Simulation summary

SrSe4 [C2/c, no. 15] by r2SCAN meta-GGA -> effective mass of electrons 0.40 m₀
K3AgCl4 [Cmmm, no. 65] by mTASK -> effective mass of electrons 0.94 m₀
LiZnSBr [P3m1, no. 156] by r2SCAN meta-GGA -> effective mass of electrons 0.24 m₀
HfSn2SSe5 [P3m1] by mBEEF -> effective mass of electrons 0.44 m₀
ZnHgSn2O6 [R3, no. 146] by mBJ -> effective mass of electrons 0.24 m₀
CsScS2 [R-3m, no. 166] by DFT-LDA -> effective mass of electrons 0.46 m₀
CaPdO3 [R-3] by DFT (PBEsol) (remark: doubtful) -> effective mass of electrons 4.33 m₀
CdLa2PbO6 [R3] by LAK -> effective mass of electrons 0.61 m₀
La2InS4Cl [C2/m, no. 12] by r2SCAN meta-GGA -> effective mass of electrons 0.28 m₀
PbMgSSe [C2/m, no. 12] by r2SCAN meta-GGA (remark: doubtful) -> effective mass of electrons 0.75 m₀
Ag2GaScS4 [I-4, no. 82] by r2SCAN meta-GGA -> effective mass of electrons 0.93 m₀
CsKAuBi [Ama2, no. 40] by r2SCAN+D3(BJ) -> effective mass of electrons 0.24 m₀